Calculated properties

Task: estimate the rev-vdW-DF2//r2SCAN+rVV10 result for the reaction 1/2 Br2(g) → Br(surface) on initially clean Si(100)-p(2×2) with buckled dimers after adsorption of 6.8 Br atoms per nm² (1.18 nm² cell) (remark: r2SCAN+rVV10 missed its lab check on metals).
Answer: mean reaction energy (from zero up to this coverage) -2.24 eV and mean reaction energy (from 5.1 per nm² up to this coverage) -2.21 eV

Task: estimate the HSE06//r2SCAN+rVV10 result for the reaction O(surface) + H2S(g) → S(surface) + H2O(g) on pristine m-HfO<sub>2</sub>(-111) after substitution of S for 1.5 O/nm² (1.31 nm² cell) (remark: not checked against measurements).
Answer: mean reaction energy (from zero up to this coverage) -0.43 eV and mean reaction energy (from 0.8 per nm² up to this coverage) -0.36 eV

Task: estimate the rev-vdW-DF2//r2SCAN+rVV10 result for the reaction F(g) → F(surface) on initially bare Ir(111), after adsorbing 15.7 F per nm² (0.76 nm² cell) (remark: r2SCAN+rVV10 missed its lab check).
Answer: mean reaction energy (from zero up to this coverage) -3.58 eV

Task: estimate the HSE06//r2SCAN+rVV10 result for the reaction H2O(g) → O(surface) + H2(g) on monolayer MoS2, after adsorbing 0.7 O per nm² (1.40 nm² cell) (remark: not checked against measurements).
Answer: mean reaction energy (from zero up to this coverage) 2.28 eV

Q: What does RPBE//r2SCAN+rVV10 give for the reaction O(surface) + 2 HF(g) → 2 F(surface) + H2O(g) on (111)-oriented bixbyite In<sub>2</sub>O<sub>3</sub> with 3.4 oxygen atoms per nm² of its clean surface exchanged for fluorine at 2 F per O (1.78 nm² cell) (remark: not checked against measurements; a rebuilt layer, which a real surface needn't reach)?
A: The mean reaction energy (from zero up to this coverage) is -1.26 eV and the mean reaction energy (from 1.7 per nm² up to this coverage) is -0.82 eV.

Task: estimate the RPBE//r2SCAN+rVV10 result for the reaction NH2(surface) + HBr(g) → Br(surface) + NH3(g) on rearranged form of amorphous Si3N4 with NH2 and NH, after replacing 0.9 NH2 per nm² by Br (1.16 nm² cell) (remark: not checked against measurements; its edge-sharing tetrahedra may be unusually reactive; one patch of a glass that a learned potential made).
Answer: mean reaction energy (from zero up to this coverage) -0.46 eV

Q: What does RPBE//r2SCAN+rVV10 give for the reaction 1/2 H2(g) → H(surface) on H-covered Pt(111) at a coverage of 11.2 H atoms/nm², starting from the clean surface (0.80 nm² cell) (remark: r2SCAN+rVV10 missed its lab check; r2SCAN+rVV10's magnetism here may be an artefact)?
A: The mean reaction energy (from zero up to this coverage) is -0.26 eV and the mean reaction energy (from 7.5 per nm² up to this coverage) is -0.18 eV.

Q: What does RPBE//r2SCAN+rVV10 give for the reaction HF(g) → F(surface) + 1/2 H2(g) on F-covered Ru(0001) at a coverage of 23.8 F atoms/nm², starting from the clean surface (0.76 nm² cell) (remark: r2SCAN+rVV10 missed its lab check; a rebuilt layer, which a real surface needn't reach)?
A: The mean reaction energy (from zero up to this coverage) is 0.56 eV.

Task: estimate the rev-vdW-DF2//r2SCAN+rVV10 result for the reaction H2O(g) → O(surface) + H2(g) on O-covered Al(100) at a coverage of 6.3 O atoms/nm², starting from the clean surface (1.27 nm² cell) (remark: r2SCAN+rVV10 missed its lab check; a rebuilt layer, which a real surface needn't reach).
Answer: mean reaction energy (from zero up to this coverage) -2.29 eV

Task: estimate the r2SCAN+rVV10 result for the reaction 1/2 F2(g) → F(surface) on initially clean Ge(100)-p(2×2) with buckled dimers after adsorption of 9.4 F atoms per nm² (1.28 nm² cell) (remark: this method missed its lab check on metals; a rebuilt layer, which a real surface needn't reach).
Answer: mean reaction energy (from zero up to this coverage) -3.66 eV and mean reaction energy (from 7.8 per nm² up to this coverage) -3.48 eV

Q: What does RPBE//r2SCAN+rVV10 give for the reaction O(surface) + 2 HF(g) → 2 F(surface) + H2O(g) on initially bare α-quartz SiO2(0001), closed by siloxane bridges, after replacing 7.0 O per nm² by 2 F each (1.44 nm² cell) (remark: not checked against measurements; a rebuilt layer, which a real surface needn't reach)?
A: The mean reaction energy (from zero up to this coverage) is -1.22 eV and the mean reaction energy (from 4.9 per nm² up to this coverage) is -0.66 eV.

Q: What does r2SCAN+rVV10 give for the reaction HBr(g) → Br(surface) + 1/2 H2(g) on Br-covered Cu(111) at a coverage of 13.7 Br atoms/nm², starting from the clean surface (0.66 nm² cell) (remark: this method missed its lab check; a rebuilt layer, which a real surface needn't reach)?
A: The mean reaction energy (from zero up to this coverage) is -0.85 eV.